Calculated properties

* IGZO (space group P2/m, monoclinic), hydrogen–oxygen defect pair (Hᵢ–Oᵢ), Ga and Zn ordered in rows, charge 0, spin 1/2, about C1 symmetry, nucleus: Zn with 5 O at 1.96 to 2.05 Å, 2.05 Å from the atom with the most spin: DD-PBE0 on HSE06 geometries (remark: this charge is never the stable one) zinc-67 nuclear quadrupole coupling constant (NQCC) -15.8 MHz, N↑ − N↓ in the atom's Voronoi cell -0.001 electrons
* wurtzite ZnO (space group P63mc), Sb on Zn's site, charge +2, spin 1/2, about C3v symmetry, nucleus: Zn with 4 O at 1.93 to 2.08 Å, 3.35 Å from the atom with the most spin, mean of 6 alike: r2SCAN on HSE06 geometries (remark: this charge is never the stable one) zinc-67 nuclear quadrupole coupling constant (NQCC) 21.8 MHz, N↑ − N↓ in the atom's Voronoi cell 0.004 electrons